Simulation summary

Y₃PBi₂ (No. 164) was studied in SevenNet-0 (machine-learned potential), where its elastic tensor component C44 equals 40.61 GPa, its Poisson's ratio (Hill) equals 0.334, its polycrystalline longitudinal elastic wave velocity v_l equals 3.703 km/s, its polycrystalline shear wave velocity equals 1.848 km/s and its Θ_D (elastic) equals 202.8 K.
Within DFT-PBEsol, Ni₃Pd (No. 44) is found to have an average volume per atom of 11.6 A^3/atom.
Within rev-vdW-DF2, VTiNbS₆ (No. 8) (ε = -2.25% along [010], all other strain components zero) is found to have a mean density of states in a window of roughly ±0.2 eV centred on E_F of 0.577 states/eV per atom, a spin polarization near the Fermi level of 7.34 %, a highest spin moment of any atom of 0.859 μ_B, a total energy per atom referenced to zero strain of 5.366 meV per atom and a σ_uniaxial (tensile > 0) of -3.972 GPa.
F (No. 64) was studied in vdW-DF-cx (remark: doubtful: it relaxed to a cell whose proportions differ from the given one's by over 8%), where its average volume per atom equals 14.5 A^3/atom.
VSnS3Se (P3m1) was studied in DFT (LDA), where its mean density of states in a window of roughly ±0.4 eV centred on E_F equals 0.593 states/eV per atom, its spin polarization near the Fermi level equals -9.41 % and its highest spin moment of any atom equals 0.519 μ_B.
Y₃CuO (No. 127) was studied in DFT-PBEsol, where its average volume per atom equals 19.7 A^3/atom.
PdV₂AsTe (No. 11) was studied in SevenNet-0 (machine-learned potential), where its Voigt–Reuss–Hill shear modulus equals 27.26 GPa, its VRH Young's modulus equals 73.80 GPa, its Poisson's ratio (Hill) equals 0.353, its polycrystalline longitudinal elastic wave velocity v_l equals 4.046 km/s, its polycrystalline shear wave velocity equals 1.927 km/s and its Θ_D (elastic) equals 243.6 K.
NbCo2Pt (Fm-3m) was studied in hybrid DFT (HSE06) (remark: doubtful: it includes the strain energy of another functional's geometry), where its enthalpy of formation equals -0.46 eV atom⁻¹.